First-principles data

## hcp-Ru STGB (11-23)[1-100] with O solute, 0.83 nm² per solute atom
DFT (PBEsol) results
remark: only its sign in r2SCAN was checked against measurements
Rice-Wang change in the work of separation per solute atom (negative if embrittling) (solute at its most stable site on either fracture surface): -2.61 eV